Relaxed structures from a DFT study of a regular Si-O bond near the interface of SiO2 on GaN(1-100)

They can include metastable forms and reference structures, such as a clean host or a free molecule. Learned potentials proposed many of the starting structures, and made any amorphous part.

A reaction's end (Ga80H6N80O71Si35), relaxed in r2SCAN:
272
Lattice="12.7344 0 0 0 10.3688 0 -0.7418 0.9081 25.2844" pbc="T T T"
N 10.894 4.711 0.413
Ga 10.907 2.736 0.592
N 4.577 4.843 0.632
Ga 1.395 8.055 0.6
N 1.463 10.046 0.595
Ga 1.406 2.806 0.691
N 7.714 4.618 0.691
N 1.398 4.757 0.668
Ga 10.935 7.946 0.659
Ga 7.739 8.02 0.692
N 10.85 9.899 0.655
Ga 4.596 2.886 0.805
Ga 4.552 8.06 0.794
N 4.625 10.017 0.822
Ga 7.733 2.705 0.945
N 7.7 9.988 0.9
Ga 12.522 0.247 1.5
Ga 9.338 5.369 1.547
Ga 12.484 5.432 1.472
N 12.512 2.197 1.572
Ga 2.97 5.487 1.595
N 9.342 7.317 1.623
N 12.554 7.385 1.585
Ga 9.345 0.219 1.728
Ga 2.988 0.286 1.69
N 2.985 2.237 1.682
N 9.407 2.163 1.723
Ga 6.172 5.43 1.655
N 2.922 7.429 1.665
N 6.16 7.373 1.68
Ga 6.15 0.269 1.836
N 6.115 2.209 1.832
N 12.506 4.791 3.346
Ga 12.511 2.829 3.415
N 2.973 4.815 3.432
N 9.349 4.778 3.416
Ga 12.534 8.013 3.424
N 12.53 9.976 3.372
Ga 9.374 2.826 3.521
Ga 2.969 2.859 3.503
N 6.156 4.804 3.492
Ga 2.944 8.029 3.499
Ga 6.16 8.002 3.521
Ga 9.351 7.975 3.466
N 9.352 9.932 3.525
N 2.968 9.986 3.495
Ga 6.152 2.855 3.608
N 6.151 9.951 3.607
Ga 1.353 5.433 4.338
Ga 10.947 5.424 4.346
Ga 10.965 0.227 4.38
Ga 1.355 0.254 4.369
N 1.358 2.209 4.375
N 7.777 2.19 4.445
N 10.964 2.184 4.408
Ga 4.549 5.446 4.4
Ga 7.771 5.425 4.392
N 1.357 7.384 4.408
N 4.542 7.39 4.419
N 7.764 7.369 4.418
N 10.959 7.373 4.384
Ga 7.771 0.231 4.455
Ga 4.542 0.251 4.456
N 4.539 2.205 4.455
Ga 1.363 2.838 6.216
Ga 10.942 2.832 6.236
N 1.363 4.793 6.187
N 4.561 4.797 6.235
N 7.764 4.787 6.23
N 10.937 4.787 6.195
Ga 1.369 8.02 6.247
Ga 10.956 8.01 6.233
N 1.37 9.975 6.206
N 10.953 9.964 6.219
Ga 4.555 2.844 6.273
Ga 7.769 2.833 6.271
Ga 4.55 8.019 6.264
Ga 7.761 8.011 6.259
N 4.548 9.969 6.269
N 7.761 9.963 6.274
N 2.951 2.196 7.14
Ga 2.951 5.433 7.132
Ga 12.517 5.428 7.146
N 6.164 2.196 7.161
N 9.359 2.193 7.18
N 12.521 2.192 7.152
Ga 6.167 5.429 7.151
Ga 9.359 5.423 7.155
N -0.199 7.379 7.2
N 2.953 7.384 7.188
N 6.151 7.379 7.166
N 9.367 7.374 7.155
Ga -0.204 10.606 7.153
Ga 2.949 10.61 7.157
Ga 6.152 10.607 7.161
Ga 9.366 10.605 7.157
Ga -0.225 2.836 8.98
Ga 2.961 2.835 8.964
Ga 6.169 2.84 8.992
Ga 9.345 2.834 9.022
N -0.225 4.792 8.988
N 2.953 4.791 8.962
N 6.173 4.793 8.989
N 9.355 4.783 8.995
Ga 2.956 8.023 9.042
Ga 6.151 8.013 9.011
Ga 9.373 8.015 8.992
N -0.201 9.962 8.981
N 2.958 9.968 8.982
N 6.146 9.963 8.979
N 9.357 9.972 8.986
Ga -0.186 8.014 9.059
N 1.37 2.173 9.854
N 4.566 2.181 9.86
N 7.742 2.209 9.949
N 10.937 2.2 9.94
Ga 1.369 5.45 9.901
Ga 4.557 5.436 9.867
Ga 7.772 5.409 9.939
N 7.771 7.36 9.866
Ga 1.381 10.578 9.929
Ga 4.552 10.591 9.902
Ga 7.739 10.621 9.871
Ga 10.953 10.607 9.903
Ga 10.927 5.415 9.958
N 4.545 7.386 9.963
N 10.951 7.367 9.958
N 1.405 7.394 10.061
Ga 1.378 2.86 11.633
Ga 4.552 2.836 11.661
N 1.361 4.819 11.708
N 4.557 4.792 11.668
Ga 7.802 8.024 11.67
N 1.392 9.929 11.75
N 10.964 9.948 11.71
N 4.532 9.956 11.722
N 7.722 9.973 11.665
Ga 7.721 2.838 11.812
Ga 10.938 2.853 11.78
N 7.791 4.779 11.797
N 10.898 4.8 11.812
Ga 4.568 8.021 11.824
Ga 10.932 7.997 11.798
Ga 1.419 8.007 11.987
N 2.949 2.217 12.522
N -0.16 2.142 12.614
N 9.34 2.14 12.63
Ga 2.981 5.404 12.641
Ga 6.145 5.373 12.635
N 6.23 7.326 12.57
Ga 9.335 10.572 12.559
N 6.094 2.133 12.721
Ga -0.212 5.359 12.741
N 9.321 7.453 12.714
Ga -0.199 10.537 12.686
Ga 6.141 10.536 12.659
Ga 2.963 10.606 12.715
Ga 9.334 5.487 12.833
N -0.208 7.309 12.874
N 3.093 7.359 13.095
H 9.363 2.404 13.617
O 2.88 4.443 14.146
Si 0.036 2.756 14.245
Si 2.894 2.857 14.163
O 5.984 4.41 14.173
Si 6.358 7.934 14.214
O 6.111 9.516 14.18
O 9.22 9.819 14.169
H 2.888 10.273 14.193
Si 5.76 2.837 14.318
O -0.202 4.336 14.257
O -0.203 9.596 14.262
Si 12.204 8.041 14.473
Si 9.218 8.242 14.462
O 9.407 4.983 14.597
O 1.506 2.304 14.8
O 4.277 2.351 14.822
O 7.79 7.498 14.822
O 5.196 7.058 14.919
Si 3.623 7.459 14.87
O 10.68 7.668 14.877
O 11.652 1.905 15.048
O 6.686 2.179 15.438
O 0.238 7.361 15.723
O 3.672 8.891 15.681
O 2.875 6.412 15.846
Si 9.31 4.689 16.166
O 9.054 8.871 16.385
Si 11.287 2.236 16.576
O 10.299 3.48 16.585
O 7.843 4.178 16.595
H 9.807 9.418 16.651
Si 7.169 2.754 16.863
H 8.878 8.236 17.093
O 9.618 5.864 17.249
O 10.61 0.944 17.294
O 8.082 1.524 17.322
O -0.1 2.633 17.348
Si 0.152 7.548 17.339
Si 3.915 9.136 17.281
Si 2.829 6.379 17.474
O 0.428 9.131 17.56
O 2.822 10.27 17.68
O 1.282 6.548 17.929
O 6.113 3.024 18.044
O 3.665 7.679 17.967
O 5.318 9.602 17.978
O 11.52 7.258 18.142
Si 9.303 1.15 18.248
O 3.469 5.067 18.167
Si 1.459 9.939 18.492
Si 10.156 6.537 18.613
Si 0.437 2.443 18.853
O 1.695 3.385 18.99
O 8.999 7.605 19.038
O 9.023 10.141 18.973
O 0.805 0.897 19.099
O 9.556 2.365 19.275
Si 3.088 4.03 19.364
Si 5.734 2.572 19.545
O 4.152 2.847 19.602
Si 5.645 9.853 19.573
O 1.855 8.931 19.669
O 6.085 1.023 19.782
O 12.073 2.908 19.93
O 10.435 5.643 19.946
Si 8.56 8.916 19.891
O 6.939 8.96 20.051
Si 10.643 2.421 20.479
O 4.311 9.621 20.484
O 6.519 3.373 20.727
O 2.947 4.773 20.786
Si 2.943 8.8 20.841
O 10.797 0.909 20.99
O 3.417 7.291 20.991
O 8.159 5.381 21.145
O 5.421 5.685 21.199
Si 9.757 5.113 21.335
O 9.431 9.022 21.267
O 10.087 3.533 21.503
Si 6.709 4.758 21.536
Si 3.838 5.867 21.542
O 12.07 9.011 21.766
Si 10.702 9.896 21.824
O 2.073 9.211 22.127
O 10.351 5.795 22.709
Si 0.594 9.327 22.781
O 3.458 5.761 23.123
O 0.312 10.912 23.103
O 6.74 4.67 23.158
O 10.538 10.406 23.34
O 2.63 0.91 23.844
O 8.218 11.05 23.82
O 8.27 6.622 23.944
O 5.432 11.084 23.881
Si 9.877 6.482 24.11
O 5.624 6.797 24.092
O 0.565 8.459 24.14
Si 6.906 5.853 24.244
Si 9.749 1.038 24.297
Si 1.096 1.312 24.26
O 10.101 2.602 24.361
O 0.791 2.876 24.365
Si 4.035 6.614 24.363
O 10.446 7.939 24.374
Si 6.865 1.177 24.544
Si 4.035 1.313 24.5
O 4.087 2.909 24.542
O 3.484 8.1 24.507
H 7.026 8.726 24.468
O 6.961 2.749 24.664
H 0.689 5.999 24.985

A reaction's end (Ga80H6N80O71Si35), relaxed in r2SCAN:
272
Lattice="12.7344 0 0 0 10.3688 0 -0.7418 0.9081 25.2844" pbc="T T T"
N 10.889 4.722 0.394
Ga 10.91 2.75 0.567
Ga 10.936 7.956 0.612
Ga 1.39 8.07 0.633
N 10.854 9.913 0.623
N 1.473 10.058 0.589
Ga 1.409 2.823 0.661
N 7.707 4.639 0.688
N 1.401 4.775 0.652
N 4.583 4.873 0.664
Ga 7.74 8.044 0.655
Ga 4.6 2.913 0.794
Ga 4.551 8.098 0.808
N 4.627 10.048 0.806
Ga 7.738 2.725 0.921
N 7.704 10.012 0.869
Ga 12.482 5.446 1.448
Ga 12.522 0.264 1.474
N 12.515 2.212 1.545
Ga 9.338 5.388 1.524
Ga 2.964 5.507 1.598
N 9.343 7.335 1.58
N 12.534 7.396 1.571
Ga 9.351 0.237 1.695
Ga 2.992 0.313 1.678
N 9.412 2.179 1.695
N 2.985 2.261 1.661
Ga 6.181 5.458 1.662
N 2.922 7.449 1.669
N 6.172 7.401 1.66
Ga 6.159 0.294 1.812
N 6.122 2.231 1.811
N 12.503 4.806 3.32
N 12.527 9.993 3.345
Ga 12.512 2.846 3.388
N 2.97 4.831 3.425
N 9.352 4.794 3.385
Ga 9.354 7.995 3.416
Ga 12.521 8.03 3.399
Ga 9.379 2.845 3.491
Ga 2.969 2.878 3.484
N 6.165 4.823 3.486
Ga 6.174 8.026 3.497
Ga 2.943 8.05 3.492
N 2.97 10.007 3.479
N 9.357 9.95 3.489
Ga 6.16 2.875 3.587
N 6.161 9.974 3.582
Ga 1.349 0.272 4.342
N 1.355 2.225 4.348
Ga 10.944 5.44 4.315
Ga 1.345 5.45 4.315
N 10.945 7.388 4.347
Ga 10.963 0.246 4.35
Ga 4.55 0.272 4.427
Ga 7.784 0.252 4.424
N 4.544 2.224 4.424
N 7.788 2.208 4.419
N 10.964 2.201 4.381
Ga 7.784 5.445 4.369
Ga 4.553 5.465 4.379
N 1.345 7.4 4.372
N 4.553 7.409 4.378
N 7.783 7.387 4.378
Ga 10.939 2.849 6.208
Ga 1.357 2.854 6.188
Ga 4.561 2.861 6.242
Ga 7.782 2.852 6.244
N 1.352 4.807 6.16
N 4.57 4.812 6.207
N 7.784 4.802 6.201
N 10.929 4.8 6.16
Ga 1.353 8.034 6.205
Ga 4.567 8.035 6.217
Ga 7.79 8.032 6.213
Ga 10.938 8.029 6.184
N 1.356 9.991 6.177
N 4.558 9.986 6.236
N 7.781 9.982 6.24
N 10.946 9.982 6.187
Ga 2.948 0.257 7.105
Ga 6.169 0.261 7.115
Ga 12.518 0.256 7.124
N 2.951 2.21 7.096
N 6.175 2.214 7.121
N 12.514 2.208 7.125
Ga 2.951 5.447 7.087
Ga 6.184 5.447 7.108
Ga 9.367 5.44 7.138
Ga 12.501 5.443 7.108
N 2.954 7.394 7.091
N 6.188 7.393 7.082
N 12.5 7.393 7.132
Ga 9.373 10.623 7.141
N 9.366 2.21 7.169
N 9.377 7.393 7.151
Ga 2.963 2.854 8.917
N -0.259 4.798 8.944
N 2.953 4.804 8.915
N 6.204 4.804 8.937
Ga 2.964 8.016 8.934
Ga 6.202 8.036 8.912
N 2.952 9.97 8.919
N 6.179 9.986 8.927
Ga -0.236 2.848 8.953
Ga 6.181 2.859 8.951
Ga 9.351 2.853 9.01
N 9.367 4.802 8.983
Ga -0.243 8.032 8.975
Ga 9.39 8.03 8.996
N -0.23 9.984 8.958
N 9.366 9.987 8.977
N 4.608 7.396 9.744
N 1.369 2.176 9.802
N 4.572 2.193 9.794
Ga 1.349 5.456 9.825
Ga 4.578 5.457 9.797
N 1.34 7.398 9.831
Ga 4.557 10.611 9.809
N 7.748 2.228 9.934
Ga 7.779 5.427 9.913
N 7.79 7.38 9.855
Ga 1.386 10.593 9.857
Ga 7.747 10.639 9.853
Ga 10.941 10.615 9.911
N 10.936 2.21 9.951
Ga 10.928 5.439 9.958
N 10.953 7.394 10.018
Ga 4.569 2.837 11.6
Ga 1.386 2.857 11.579
N 1.31 4.779 11.616
N 4.61 4.759 11.579
Ga 4.554 8.031 11.596
N 4.542 9.993 11.608
Ga 1.471 7.989 11.697
Ga 7.788 8.04 11.657
N 1.391 9.947 11.694
N 7.736 9.991 11.655
Ga 7.717 2.867 11.791
Ga 10.936 2.881 11.781
N 7.801 4.809 11.779
N 10.897 4.832 11.833
N 10.947 9.95 11.763
Ga 10.972 7.998 11.903
N 3.04 7.279 12.311
Ga 2.992 5.451 12.441
N 2.961 2.242 12.484
N 6.194 7.37 12.492
N -0.157 2.145 12.612
N 9.338 2.164 12.645
Ga 6.122 5.414 12.586
Ga -0.172 10.58 12.553
Ga 6.111 10.585 12.578
Ga 9.304 10.592 12.613
N 6.101 2.175 12.7
Ga -0.169 5.353 12.723
Ga 3.005 10.599 12.659
N 9.318 7.441 12.796
Ga 9.316 5.458 12.856
N -0.103 7.331 12.916
H 9.339 2.45 13.627
O 2.825 4.571 14.023
Si 2.91 2.981 14.088
Si 6.098 8.033 14.112
O 5.93 9.62 14.103
Si 0.069 2.751 14.241
O -0.27 4.311 14.248
O 6.064 4.475 14.152
O 9.119 9.8 14.217
H 3.013 10.296 14.152
Si 5.782 2.909 14.298
O -0.134 9.571 14.31
Si 8.993 8.212 14.4
Si 0.392 7.953 14.487
O 4.794 7.211 14.617
O 1.994 8.018 14.626
O 9.307 5.043 14.661
O 1.56 2.38 14.771
O 4.278 2.51 14.789
O 7.511 7.659 14.839
O 11.811 1.777 15.112
H -0.403 10.096 15.082
Si 3.412 7.628 15.334
O 6.663 2.201 15.428
O 10.094 7.868 15.508
O -0.139 7.287 15.857
H 10.042 7.052 16.021
O 3.887 8.968 16.122
Si 9.285 4.607 16.204
O 3.068 6.379 16.295
O 10.313 3.39 16.451
Si 11.358 2.209 16.611
O 7.869 4.063 16.745
Si 7.225 2.59 16.882
O 8.23 1.359 17.098
O 9.71 5.782 17.265
O 10.757 0.922 17.387
O -0.063 2.735 17.375
Si 0.042 7.557 17.467
O 0.497 9.118 17.566
Si 3.935 9.21 17.698
Si 2.788 6.435 17.876
O 2.82 10.352 18.009
O 1.18 6.58 18.084
Si 9.333 0.99 18.18
O 6.246 2.663 18.151
O 11.423 7.34 18.305
O 5.346 9.648 18.334
O 3.558 7.775 18.387
O 3.387 5.126 18.584
Si 1.383 9.961 18.642
Si 10.083 6.508 18.678
Si 0.341 2.467 18.918
O 8.96 9.99 18.886
O 0.604 0.894 19.134
O 8.863 7.463 19.128
O 9.405 2.216 19.244
O 1.626 3.329 19.225
O 4.133 2.717 19.529
Si 3.055 3.899 19.589
Si 5.717 2.459 19.658
O 11.889 2.949 19.882
Si 8.544 8.834 19.921
O 1.698 8.988 19.865
Si 5.639 9.792 19.936
O 10.38 5.557 19.965
O 5.993 0.973 20.218
O 6.964 8.922 20.303
Si 10.494 2.369 20.44
O 6.402 3.447 20.745
O 4.285 9.378 20.75
O 10.777 0.874 20.951
O 3.074 7.06 20.966
Si 2.834 8.648 20.96
O 3.042 4.455 21.098
O 8.085 5.406 21.17
O 5.345 5.789 21.245
O 9.477 8.975 21.246
Si 9.669 5.06 21.348
O 9.9 3.455 21.472
Si 6.62 4.822 21.555
Si 3.759 5.784 21.638
O 12.071 8.981 21.787
Si 10.71 9.875 21.813
O 2.058 9.065 22.293
O 10.31 5.722 22.71
Si 0.555 9.27 22.849
O 0.318 10.871 23.12
O 6.644 4.708 23.174
O 3.424 5.784 23.222
O 10.538 10.417 23.316
O 2.638 0.935 23.818
O 8.222 11.073 23.787
O 8.251 6.619 23.922
O 5.435 11.117 23.858
Si 9.856 6.471 24.09
O 5.612 6.86 24.123
Si 1.102 1.311 24.25
O 0.468 8.416 24.207
Si 9.753 1.056 24.268
O 10.113 2.619 24.333
O 0.781 2.873 24.342
Si 6.876 5.886 24.251
O 10.419 7.935 24.328
Si 4.03 6.662 24.416
H 7.042 8.765 24.43
Si 6.872 1.204 24.515
Si 4.038 1.342 24.481
O 4.09 2.938 24.53
O 3.464 8.141 24.531
O 6.984 2.776 24.636
H 0.697 6.035 24.975

A reaction's end (Ga80H6N80O71Si35), relaxed in HSE06:
272
Lattice="12.7344 0 0 0 10.3688 0 -0.7418 0.9081 25.2844" pbc="T T T"
N 10.894 4.715 0.422
Ga 10.903 2.739 0.601
N 4.574 4.841 0.638
Ga 1.39 8.056 0.606
N 1.46 10.047 0.602
Ga 1.403 2.804 0.695
N 7.715 4.617 0.703
N 1.395 4.756 0.676
Ga 10.93 7.947 0.665
Ga 7.736 8.023 0.702
N 10.848 9.901 0.657
Ga 4.592 2.884 0.81
Ga 4.549 8.059 0.804
N 4.62 10.016 0.829
Ga 7.73 2.702 0.945
N 7.696 9.992 0.908
Ga 12.518 0.248 1.503
Ga 12.483 5.433 1.477
N 12.509 2.198 1.577
Ga 9.337 5.37 1.551
Ga 2.967 5.487 1.599
N 9.34 7.319 1.63
N 12.55 7.386 1.59
Ga 9.343 0.221 1.729
Ga 2.985 0.287 1.694
N 2.981 2.238 1.687
N 9.402 2.165 1.727
Ga 6.17 5.43 1.658
N 2.917 7.429 1.67
N 6.157 7.373 1.687
Ga 6.145 0.272 1.839
N 6.112 2.211 1.836
Ga 12.508 2.829 3.419
N 2.969 4.815 3.436
N 9.346 4.78 3.42
N 12.502 4.792 3.351
Ga 12.53 8.013 3.427
N 12.525 9.978 3.375
Ga 9.369 2.827 3.524
Ga 2.965 2.859 3.506
N 6.152 4.805 3.495
Ga 2.939 8.029 3.502
Ga 6.156 8.002 3.525
Ga 9.347 7.976 3.47
N 9.348 9.934 3.526
N 2.963 9.986 3.498
Ga 6.147 2.856 3.61
N 6.146 9.952 3.609
Ga 1.349 5.433 4.341
Ga 10.943 5.424 4.349
Ga 10.96 0.227 4.381
Ga 1.35 0.253 4.371
N 1.354 2.21 4.378
N 7.773 2.191 4.447
N 10.959 2.185 4.41
Ga 4.545 5.445 4.402
Ga 7.767 5.425 4.394
N 1.353 7.384 4.409
N 4.537 7.39 4.421
N 7.76 7.369 4.42
N 10.955 7.374 4.387
Ga 4.536 0.25 4.457
Ga 7.766 0.231 4.454
N 4.535 2.205 4.457
Ga 1.358 2.837 6.218
Ga 10.937 2.831 6.237
N 1.358 4.793 6.19
N 4.556 4.796 6.237
N 7.759 4.786 6.232
N 10.933 4.788 6.198
Ga 1.364 8.019 6.247
Ga 10.951 8.009 6.233
N 1.363 9.975 6.208
N 10.947 9.964 6.219
Ga 4.549 2.843 6.274
Ga 7.764 2.832 6.272
Ga 4.543 8.018 6.264
Ga 7.755 8.01 6.259
N 4.54 9.968 6.269
N 7.755 9.962 6.273
N 2.945 2.196 7.142
Ga 2.946 5.431 7.134
Ga 12.512 5.427 7.147
N 6.158 2.195 7.16
N 9.354 2.193 7.179
N 12.516 2.192 7.152
Ga 6.162 5.427 7.151
Ga 9.354 5.421 7.155
N -0.205 7.379 7.199
N 2.946 7.383 7.188
N 6.145 7.377 7.163
N 9.362 7.373 7.153
Ga -0.21 10.605 7.153
Ga 2.943 10.609 7.157
Ga 6.145 10.606 7.157
Ga 9.36 10.605 7.154
Ga -0.23 2.835 8.979
Ga 2.954 2.833 8.966
Ga 6.162 2.838 8.99
Ga 9.34 2.832 9.019
N -0.228 4.792 8.987
N 2.949 4.79 8.963
N 6.168 4.79 8.989
N 9.35 4.782 8.995
Ga 2.947 8.021 9.041
Ga 6.143 8.009 9.005
Ga 9.367 8.012 8.988
N -0.208 9.962 8.981
N 2.95 9.967 8.982
N 6.137 9.96 8.974
N 9.35 9.97 8.981
Ga -0.192 8.013 9.056
N 1.363 2.175 9.857
N 4.561 2.179 9.86
N 7.736 2.207 9.944
N 10.931 2.2 9.937
Ga 1.365 5.449 9.9
Ga 4.552 5.432 9.867
Ga 7.768 5.404 9.938
N 7.763 7.355 9.858
Ga 1.373 10.578 9.926
Ga 4.545 10.587 9.899
Ga 7.729 10.618 9.861
Ga 10.944 10.606 9.899
Ga 10.923 5.413 9.954
N 4.536 7.382 9.956
N 10.945 7.366 9.954
N 1.397 7.394 10.062
Ga 1.369 2.862 11.637
N 7.709 9.967 11.649
Ga 4.548 2.831 11.661
N 1.358 4.822 11.707
N 4.553 4.786 11.668
Ga 7.789 8.019 11.657
N 1.38 9.93 11.747
N 4.523 9.95 11.718
N 10.95 9.948 11.706
Ga 7.715 2.83 11.808
Ga 10.932 2.852 11.776
N 7.791 4.772 11.798
N 10.897 4.799 11.806
Ga 4.554 8.014 11.814
Ga 10.928 7.997 11.791
Ga 1.405 8.009 11.989
N 2.944 2.216 12.515
N 6.216 7.311 12.549
Ga 9.319 10.566 12.545
N -0.174 2.143 12.618
N 9.334 2.133 12.621
Ga 2.977 5.4 12.643
Ga 6.14 5.355 12.635
N 6.09 2.12 12.718
Ga -0.217 5.366 12.737
N 9.311 7.447 12.694
Ga -0.21 10.541 12.677
Ga 6.133 10.523 12.65
Ga 2.953 10.605 12.707
Ga 9.338 5.479 12.832
N -0.224 7.318 12.877
N 3.083 7.362 13.085
H 9.361 2.392 13.607
O 2.894 4.436 14.145
O 9.137 9.8 14.145
Si 0.037 2.764 14.244
Si 2.894 2.852 14.155
O -0.173 4.343 14.243
O 6.001 4.383 14.17
Si 6.342 7.909 14.187
O 6.114 9.492 14.168
O -0.233 9.609 14.249
H 2.881 10.265 14.189
Si 5.757 2.817 14.32
Si 9.195 8.222 14.417
Si 12.171 8.062 14.476
O 9.484 4.997 14.597
O 1.507 2.297 14.779
O 4.272 2.34 14.813
O 7.774 7.464 14.784
O 5.18 7.039 14.893
Si 3.615 7.468 14.861
O 10.649 7.684 14.866
O 11.652 1.956 15.085
O 6.662 2.128 15.442
O 0.199 7.397 15.731
O 3.702 8.893 15.679
O 2.843 6.438 15.83
Si 9.373 4.713 16.167
H 8.488 9.697 16.325
O 9.028 8.898 16.376
O 7.928 4.099 16.509
Si 11.392 2.329 16.628
O 10.433 3.598 16.662
Si 7.274 2.683 16.82
H 8.618 8.306 17.017
O 8.257 1.452 17.15
O 0.064 2.715 17.3
O 9.546 5.91 17.254
Si 0.114 7.58 17.345
Si 3.91 9.135 17.284
O 10.783 1.077 17.449
Si 2.791 6.397 17.457
O 0.403 9.153 17.583
O 2.809 10.263 17.659
O 1.254 6.582 17.917
O 3.653 7.677 17.955
O 5.301 9.605 18.008
O 6.322 2.944 18.078
O 3.413 5.074 18.139
O 11.495 7.257 18.144
Si 9.378 1.147 18.243
Si 1.452 9.961 18.488
Si 10.121 6.566 18.612
Si 0.459 2.479 18.844
O 9.009 10.143 18.935
O 0.83 0.936 19.085
O 8.967 7.613 19.072
O 1.678 3.425 19.156
O 9.433 2.345 19.322
Si 3.12 4.031 19.35
O 4.19 2.838 19.416
Si 5.767 2.567 19.536
Si 5.632 9.852 19.606
O 1.853 8.969 19.673
O 6.058 1.019 19.839
O 11.987 2.919 19.803
O 10.416 5.664 19.94
Si 8.56 8.943 19.89
O 6.941 8.981 20.062
Si 10.603 2.434 20.447
O 4.31 9.588 20.518
O 6.436 3.418 20.747
O 3.12 4.716 20.801
Si 2.924 8.791 20.846
O 10.819 0.935 20.973
O 3.354 7.264 20.962
O 8.169 5.361 21.159
O 5.485 5.806 21.23
Si 9.769 5.125 21.334
O 9.43 9.074 21.258
O 10.117 3.55 21.495
Si 3.891 5.894 21.545
Si 6.707 4.791 21.552
O 12.062 9.029 21.771
Si 10.707 9.931 21.815
O 2.06 9.193 22.136
O 10.351 5.803 22.714
Si 0.585 9.326 22.789
O 3.492 5.782 23.119
O 0.315 10.909 23.114
O 6.726 4.685 23.172
O 10.532 10.438 23.328
O 8.212 11.051 23.834
O 2.627 0.907 23.855
O 5.427 11.081 23.894
O 8.272 6.62 23.959
Si 9.877 6.484 24.117
O 5.631 6.815 24.132
O 0.554 8.463 24.146
Si 9.741 1.046 24.302
Si 1.096 1.309 24.269
Si 6.906 5.861 24.26
O 10.085 2.608 24.374
O 0.79 2.87 24.375
Si 4.042 6.619 24.377
O 10.439 7.94 24.384
Si 4.031 1.31 24.509
O 3.48 8.097 24.523
H 7.032 8.738 24.471
Si 6.859 1.175 24.552
O 4.079 2.902 24.553
O 6.949 2.746 24.668
H 0.685 5.996 24.994
